Simulation summary

Task: estimate the r2SCAN molecular dynamics result for the recoil ejection of WH from the surface of H/W(110) at a coverage of 3.5 atoms/nm² (collective kick of the WH unit (shared ligands in) along the surface normal, outward, 10 W–W and 2 H–W bonds to the surface, W at −1.06 Å relative to the highest atom, 0.85 nm² cell, 0 K, one 10.88 eV trajectory, departing species = kicked atoms with ligands that went along, minus any shed).
Answer: KE_⊥ of the departing fragment at 174.62 fs 0.91 eV, KE_⊥ of the departing fragment at 234.34 fs 0.54 eV and KE_⊥ of the departing fragment at 305.45 fs 0.35 eV

Task: estimate the r2SCAN molecular dynamics result for the recoil ejection of F from the surface of α-cristobalite SiO2(101) with a single-silanol density of 4.9 nm⁻², plus 4.9 HF/nm² (kick along the outward normal to the F atom, which has no covalent bonds to the surface and lies 1.97 Å below the highest atom, 1.63 nm² cell at 0 K, one trajectory after a recoil of 3.608 eV, the departing fragment being the kicked atoms with any ligands that hung on them, less any that have broken away) (remark: may be off, as the trajectory didn't conserve energy well).
Answer: KE_⊥ of the departing fragment at 8.79 fs 2.38 eV, KE_⊥ of the departing fragment at 23.79 fs 0.86 eV, KE_⊥ of the departing fragment at 39.16 fs 1.22 eV, KE_⊥ of the departing fragment at 53.6 fs 1.06 eV, KE_⊥ of the departing fragment at 68.94 fs 1.08 eV and KE_⊥ of the departing fragment at 84.17 fs 1.07 eV

Task: estimate the r2SCAN molecular dynamics result for the recoil ejection of ZnF from the surface of surface of amorphous InGaZnO4, initially bare, where 3.4 O per nm² are each replaced by 2 F (kick along the outward normal to the group ZnF as a whole with ligands that it shared with its neighbours, which has 2 Zn-O, 2 Zn-F and 1 F-Ga bonds to the surface and whose Zn lies 1.20 Å below the highest atom, 1.16 nm² cell at 0 K, one trajectory after a recoil of 7.585 eV, the departing fragment being the kicked atoms with any ligands that hung on them, less any that have broken away) (remark: may be off, as the trajectory didn't conserve energy well; a learned potential made the glass).
Answer: KE_⊥ of the departing fragment at 14.04 fs 6.07 eV, KE_⊥ of the departing fragment at 28.33 fs 4.42 eV, KE_⊥ of the departing fragment at 44.14 fs 3.36 eV, KE_⊥ of the departing fragment at 64.76 fs 2.32 eV, KE_⊥ of the departing fragment at 88.76 fs 1.82 eV and KE_⊥ of the departing fragment at 115.76 fs 1.04 eV

Task: estimate the r2SCAN molecular dynamics result for the recoil ejection of Hf from the surface of monoclinic HfO2(001) after fluorination, with 7.6 bridging F per nm² (kick 50° from the outward normal at a random open azimuth to the Hf atom, which has 4 Hf-O and 2 Hf-F bonds to the surface and lies 1.13 Å below the highest atom, 1.06 nm² cell at 0 K, one trajectory after a recoil of 36.23 eV, the departing fragment being the kicked atoms with any ligands that hung on them, less any that have broken away) (remark: may be off, as the trajectory didn't conserve energy well).
Answer: KE_⊥ of the departing fragment at 117.59 fs 2.74 eV, KE_⊥ of the departing fragment at 152.63 fs 1.70 eV and KE_⊥ of the departing fragment at 193.41 fs 1.90 eV

Task: estimate the r2SCAN molecular dynamics result for the recoil ejection of MoH from the surface of H/Mo(110) at a coverage of 10.7 atoms/nm² (outward-normal kick to the whole MoH group incl. shared ligands, 10 Mo-Mo, 2 Mo-H and 2 H-Mo bonds to the surface, Mo 1.06 Å below the highest atom, 0.84 nm² cell, 0 K, single trajectory at 8.915 eV recoil, departing fragment = kicked atoms plus ligands still attached, minus any that broke away).
Answer: KE_⊥ of the departing fragment at 13.89 fs 7.55 eV, KE_⊥ of the departing fragment at 27.09 fs 6.03 eV, KE_⊥ of the departing fragment at 40.98 fs 5.06 eV, KE_⊥ of the departing fragment at 57.6 fs 3.82 eV, KE_⊥ of the departing fragment at 77.4 fs 2.68 eV and KE_⊥ of the departing fragment at 101.6 fs 1.70 eV

Task: estimate the r2SCAN molecular dynamics result for the recoil ejection of SiF3 from the surface of Si0.5Ge0.5(100)-(2×1), with one H on each dimer atom, then modified (added HF: 4.9 per nm²) (kick along the outward normal to the group SiF3 as a whole, which has 1 Si-Ge bond to the surface and whose Si lies 1.44 Å below the highest atom, 1.22 nm² cell at 0 K, one trajectory after a recoil of 4.797 eV, the departing fragment being the kicked atoms with any ligands that hung on them, less any that have broken away) (remark: may be off, as the trajectory didn't conserve energy well).
Answer: KE_⊥ of the departing fragment at 170.8 fs 0.44 eV and KE_⊥ of the departing fragment at 227.8 fs 0.15 eV